LiPb2GaBr6 in R3 by r2SCAN+SOC → r²SCAN bandgap including SOC 1.85 eV
Ca2CdO3 in Immm by r2SCAN+SOC → r²SCAN bandgap including SOC 2.72 eV
Na4Pa3NbN8 in R-3m by r2SCAN+SOC → r²SCAN bandgap including SOC 1.29 eV
K4Na2Si6O15 in C2/c by r2SCAN+SOC → r²SCAN bandgap including SOC 4.90 eV
C2H5BrN6PbS in P21/c by r2SCAN+SOC → r²SCAN bandgap including SOC 3.11 eV
TlThCl5 in Immm by r2SCAN+SOC → r²SCAN bandgap including SOC 4.02 eV
C5H6LiN3O3 in P21/c by r2SCAN+SOC → r²SCAN bandgap including SOC 2.79 eV
C12H6N2S3 in P-1 by r2SCAN+SOC → r²SCAN bandgap including SOC 1.99 eV
BaVO3Cl in Pnma by r2SCAN+SOC → r²SCAN bandgap including SOC 2.51 eV
Na2MoO2F4 in P21/c by r2SCAN+SOC → r²SCAN bandgap including SOC 3.99 eV
BaSrMgS3 in Pnma by r2SCAN+SOC → r²SCAN bandgap including SOC 2.86 eV
C6H6Li2O6 in C2/m by r2SCAN+SOC → r²SCAN bandgap including SOC 1.73 eV
K2PdH6 in Fm-3m by r2SCAN+SOC → r²SCAN bandgap including SOC 3.69 eV
TiP2O6F2 in P-3 by r2SCAN+SOC → r²SCAN bandgap including SOC 3.65 eV
Na2Mg(H2P2O7)2·4H2O in P21/m by r2SCAN+SOC → r²SCAN bandgap including SOC 6.05 eV
Fr2PdC2 in P-3m1 by r2SCAN+SOC → r²SCAN bandgap including SOC 1.79 eV
K4IBr3 in Cmmm by r2SCAN+SOC → r²SCAN bandgap including SOC 4.45 eV
K2PtICl3 in Amm2 by r2SCAN+SOC → r²SCAN bandgap including SOC 1.32 eV
PbCd2F8 in I-42m by r2SCAN+SOC → r²SCAN bandgap including SOC 2.26 eV
ZrBr2 in R3m by r2SCAN+SOC → r²SCAN bandgap including SOC 0.78 eV
CaPtTeO6 in P-31c by r2SCAN+SOC → r²SCAN bandgap including SOC 2.75 eV
C15H11ClO4 in P21 by r2SCAN+SOC → r²SCAN bandgap including SOC 2.92 eV
HgZnS2 in Pnma by r2SCAN+SOC → r²SCAN bandgap including SOC 1.22 eV
BaCaAg2P2 in P-3m1 by r2SCAN+SOC → r²SCAN bandgap including SOC 0.25 eV